{"compound": "LaMg2GaO5", "space_group": "I4/mcm", "method": "r2SCAN meta-GGA", "density [g/cm³]": 5.38, "energy above competing phases [meV/atom]": 183, "cohesive energy [eV/atom]": 5.50}
{"compound": "LiCo2Rh", "space_group": "P-3m1", "method": "r2SCAN meta-GGA", "density [g/cm³]": 7.58, "energy above competing phases [meV/atom]": 119, "cohesive energy [eV/atom]": 4.09, "states at Fermi level [per eV per atom]": 0.69}